Calculated properties

Crystal & Space group & Case & Theory & Remark & Result \\
\hline
Hf-Pt-Al compound Hf$_6$PtAl$_2$ & P$\bar{6}$2m & neutral H in an interstitial position (H$_\text{i}$), 27-atom cell, chemical potentials of the pure elements & DFT-HSE06 & doubtful: it includes the strain energy of another functional's geometry & formation enthalpy -0.79 eV \\
Ga$_3$In$_2$As$_3$Sb$_2$(100) & Imm2 & 4.2 Å thick & DFT-HSE06 & - & calculated band-gap energy 1.89 eV \\
Ta-W-Mn compound Ta$_2$WMn & P4/mmm & (110)-oriented surface, 6.6 Å thick & WC & - & density of states within about 0.2 eV of the Fermi energy 1.049 states/eV per atom; spin polarization near E$_F$ -4.81 %; largest local magnetic moment (spin contribution) 1.353 Bohr magnetons \\
RbI$_3$ (rubidium iodide) & Pnma & (001)-oriented surface, 14.7 Å thick & DFT-HSE06 & - & electron affinity χ 3.81 eV \\
InAl3P3As & P1 & Ge substituting for Al (site 2 of 3), 1 in 12 & DFT-r2SCAN & - & calculated widest gap in the density of states around E$_F$ 1.669 eV; calculated electronic gap between occupied and empty levels 0.000 eV \\
PdGaF$_6$ (palladium gallium fluoride) & P$\bar{1}$ & (010)-oriented surface, 7.5 Å thick & DFT-PBEsol & - & surface energy γ 0.45 J/m2 \\
Sr-Rh-Sn compound Sr$_2$Rh$_3$Sn & R$\bar{3}$m & Pb at the Sn position (PbSn), 1/4 substitution & DFT-PBEsol & - & substitution energy 0.94 eV \\
Na$_2$LiTlCl$_6$ (sodium lithium thallium chloride) & R3 & neutral Cl vacancy (VCl) (site 1 of 2), 40-site supercell & DFT-r2SCAN & - & average nearest-neighbor outward relaxation at the defect site 0.259 Å; maximum host-atom displacement 0.469 Å \\
Y-Pt-Cu compound YPt$_2$Cu & P4/mmm & neutral H in an interstitial position (H$_\text{i}$), 32-atom cell, chemical potentials of the pure elements & DFT-PBEsol & doubtful & formation enthalpy 0.46 eV \\
YWN3 & C2/m & - & r2SCAN+SOC & - & formation energy per atom -1.14 eV/atom \\
Ta3NbPt5 & Imm2 & - & DFT-PBEsol & - & density of states within about 0.4 eV of the Fermi energy 0.880 states/eV per atom; ΔH$_{mix}$ relative to Ta$_4$Pt$_5$ (I4/mmm) and Nb$_4$Pt$_5$ (I4/mmm) -1.903 meV atom⁻¹ \\
In$_8$Te$_3$Se$_4$S & P3m1 & neutral In vacancy (VIn) (site 3 of 8), 48-atom cell, chemical potentials of the pure elements & r2SCAN+D3(BJ)-ATM & - & formation enthalpy 3.27 eV \\
Mg-Sn compound Mg$_4$Sn$_3$ & Immm & - & DFT-r2SCAN & - & lattice parameter a 3.296 Å; b lattice parameter 4.331 Å; lattice parameter c 22.80 Å \\
orthorhombic WP$_2$ & - & Li at the W position (LiW), 8.33% Li substitution & BEEF-vdW & - & density of states within about 0.4 eV of the Fermi energy 0.230 states/eV per atom \\
Y$_2$MnS$_4$ (yttrium manganese sulfide) & Cmc2$_1$ & neutral Y vacancy (VY) (7-fold site), 28-site supercell & DFT-r2SCAN & not the ground state & average nearest-neighbor outward relaxation at the defect site 0.174 Å; maximum host-atom displacement 0.394 Å \\
ZrTaSe$_4$ (zirconium tantalum selenide) & P$\bar{3}$m1 & Bi at the Se position (BiSe) (next to 3 Ta), 1/16 substitution & optB88-vdW & doubtful: it includes the strain energy of another functional's geometry & substitution energy 1.93 eV \\